Simulation summary

crystal  symmetry  functional  shear modulus [GPa]  Young's modulus [GPa]  Poisson ratio  density [g/cm³]  hydrostatic bulk modulus [GPa]  universal anisotropy index
SrLa2Au6  P6/mmm  DFT-r2SCAN  15.0  42.2  0.41  11.6  68.3  2.4